Ti2AlN (P63/mmc), added Cd atom, having taken the site of one Al, which it pushed off; DFT (r2SCAN); Cd magnetic moment: 0 Bohr magnetons; trace of the relaxation volume tensor: 17.2 Å³; nearest Cd–Ti separation: 2.84 Å; nearest Cd–Al separation: 2.93 Å